Q: What does HSEsol give for monoclinic In₂GaAsP₂(0 1 0) in Cc, monoclinic (film thickness 6.2 Å)?
A: The computed E_gap is 1.09 eV.